Compound; Symmetry; Case; Theory; Remark; Result
α-Al2O3; R-3c, #167; pair made of a H interstitial and an O self-interstitial, charge 0, spin 1/2, about C1 symmetry, nucleus: O with 1 H at 1.00 Å and 2 Al at 1.82 to 1.95 Å, part of the defect, 1.86 Å from the atom with the most spin; DD-PBE0 on HSE06 geometries; this charge is never the stable one; "a_iso(¹⁷O) -98.3 MHz; axial component of the ¹⁷O hyperfine tensor, (A∥ − A_iso)/2 -65.3 MHz; ¹⁷O quadrupolar coupling constant C_Q -3.25 MHz; integrated spin magnetization in the atom's Voronoi volume 0.334 electrons"
low quartz (SiO2); -; Si-site Au, charge +1, spin 1, about C1 symmetry, nucleus: O with 1 Si at 1.65 Å and 1 Au at 1.87 Å, 1.87 Å from the atom with the most spin, the higher in isotropic coupling's size of 2 such; PBEsol on HSE06 geometries; -; "a_iso(¹⁷O) -5.63 MHz; axial component of the ¹⁷O hyperfine tensor, (A∥ − A_iso)/2 -22.5 MHz; ¹⁷O quadrupolar coupling constant C_Q 7.04 MHz; integrated spin magnetization in the atom's Voronoi volume 0.298 electrons"
InGaZnO4; P2/m, #10; Ga-site Fe, Ga and Zn ordered in rows, charge +1, spin 2, about Cs symmetry, nucleus: O with 1 Fe at 1.89 Å, 1 Ga at 1.92 Å and 1 Zn at 2.02 Å, 1.89 Å from the atom with the most spin, mean of 2 alike; PBEsol on HSE06 geometries; -; "a_iso(¹⁷O) -11.6 MHz; axial component of the ¹⁷O hyperfine tensor, (A∥ − A_iso)/2 -1.54 MHz; ¹⁷O quadrupolar coupling constant C_Q 4.47 MHz; integrated spin magnetization in the atom's Voronoi volume 0.178 electrons"
monoclinic HfO2; P2_1/c, #14; pair made of Hf-site Al and an O vacancy, charge 0, spin 1/2, on the O site with 3 Hf at a mean 2.08 Å, about C1 symmetry, nucleus: O with 1 Al at 1.91 Å and 2 Hf at 2.03 to 2.05 Å, 3.69 Å from the atom with the most spin; r2SCAN on HSE06 geometries; in a test radical the isotropic part was over 25% off the all-electron value; "a_iso(¹⁷O) -16.9 MHz; axial component of the ¹⁷O hyperfine tensor, (A∥ − A_iso)/2 -3.00 MHz"